{"compound": "orthorhombic BaPdTl", "space_group": "No. 57", "method": "DFT (r2SCAN)", "bulk modulus K [GPa]": 41}